Computed values

compound & symmetry & system & functional & remark & Lu 4d core-level shift with respect to Lu_Hf in the -1 charge state [eV] & initial-state contribution to the Lu 4d core-level shift relative to substitutional Lu on the Hf site in charge state -1 [eV] & final-state component of the Lu 4d CLS (vs. Lu_Hf with q = -1) [eV] \\
\hline
monoclinic hafnium(IV) oxide & P2₁/c, no. 14 & defect pair of Lu on the Hf site and Li in an interstitial position, charge 0, atom: Lu with 7 O at 2.20 to 2.31 Å and 1 Li at 2.59 Å, part of the defect & r2SCAN ΔSCF & such values missed their lab check, which had only other elements & 0.32 & 0.37 & -0.05 \\